HgTaHS<sub>2</sub> [P-6m2], element: Ta
functional: a learned potential, harmonic, on a structure that the potential relaxed and DFT didn't
frequency of the softest zone-centre optic mode with a machine-learning interatomic potential (negative when imaginary): 19 cm⁻¹
highest zone-centre mode wavenumber from an ML force field neglecting LO/TO splitting: 1522 cm⁻¹
phonon ω<sub>min</sub> over cell-doubling q (ML potential, < 0 if imaginary): 12 cm⁻¹
wavenumber of the largest imaginary mode from a machine-learned force field (written as negative, 0 if absent): 0 cm⁻¹
upper limit of the phonon spectrum predicted by an ML potential: 1564 cm⁻¹
mean phonon frequency ⟨ω⟩ (MLIP): 423 cm⁻¹

cadmium gallium titanium oxide (Cd<sub>3</sub>Ga<sub>2</sub>Ti<sub>3</sub>O<sub>12</sub>) [P1]
functional: r2SCANh
remark: without LO-TO splitting
top zone-centre optical mode: 797 cm⁻¹

Be<sub>2</sub>GeSiN<sub>4</sub> [C222<sub>1</sub>]
functional: r²SCAN
cell volume per atom: 9 Å3/atom

vaterite calcium carbonate (C2 model)
functional: r²SCAN
elastic shear modulus: 28 GPa
Young's modulus: 74 GPa
lab value: CaCO3 (R-3c): Young's modulus 88.3 GPa (polycrystal, pressed powder compact, 8 um particles, extrapolated to zero porosity, beam bending); CaCO3 (calcite): shear modulus 32 GPa (298 K, average over crystal directions)

LuV(BO<sub>3</sub>)<sub>2</sub> [R-3], temperature: 300
functional: HSE06
four-phonon scattering fraction for heat-carrying phonons at 300 K (BTE, HSE06): 3.9 %
phonon MFP at 50% of cumulative κ<sub>L</sub> at 300 K from the HSE06 Boltzmann transport equation: 78.2 nm

Be4Si2PN7 [C2]
functional: r²SCAN
calculated density: 3.25 g cm⁻³
energy above the lowest-energy combination of other phases: 1 meV per atom
cohesive energy: 5.69 eV atom⁻¹

yttrium oxide fluoride (211) [Pbca]
functional: r²SCAN
E<sub>surf</sub>: 0.9 J/m²

Co-Ni-Be compound CoNi<sub>3</sub>Be<sub>4</sub> [Im-3m], (310) face, spin-restricted
functional: r²SCAN
E<sub>surf</sub>: 3.1 J/m²

calcium cobalt manganese oxide (CaCo<sub>2</sub>MnO<sub>6</sub>) [Cm]
functional: HSE06
computed E<sub>g</sub>^dir: 3.92 eV

platinum hafnium oxide (Pt<sub>2</sub>HfO<sub>6</sub>) [Cmmm]
functional: r²SCAN
total magnetic moment per atom: 0.0 μB per atom

zinc indium selenide (ZnIn<sub>4</sub>Se<sub>5</sub>) [P-3m1]
functional: HSE06
computed E<sub>g</sub>^dir: 1.39 eV
computed band-gap energy (incl. SOC): 1.35 eV

MgBe3B2N2 [R3m]
functional: r²SCAN
elastic shear modulus: 144 GPa
Young's modulus: 342 GPa

tungsten iron silicide (WFeSi) [F-43m]
functional: r²SCAN
calculated density: 10.62 g cm⁻³
energy above the lowest-energy combination of other phases: 97 meV per atom
cohesive energy: 5.93 eV atom⁻¹

Ni2ZnGa [Pmm2]
functional: r²SCAN
E<sub>f</sub>: -0.2 eV atom⁻¹

Zr2NbVZn [I4mm]
functional: PBEsol
elastic shear modulus: 27 GPa
Young's modulus: 77 GPa

CoPN2 [Fdd2]
functional: r²SCAN
cell volume per atom: 9 Å3/atom